Computed values

Formula; Space group; System; Functional; Remark; Result
YNiB₂; Amm2, No. 38; +2.25% axial strain in the [100] direction; HSEsol; without LO-TO splitting; highest Γ-point phonon frequency 1034 1/cm
Ba4Cu2AsP; P2/m; -; PET-MAD-S 1.6 (machine-learned potential); -; "G_VRH 13.61 GPa; VRH-averaged elastic modulus E 34.34 GPa; isotropic Poisson ratio (VRH) 0.261; aggregate compressional wave velocity VP 3.069 km/s; vt (polycrystal) 1.744 km/s; θD from the mean sound velocity 174.4 K"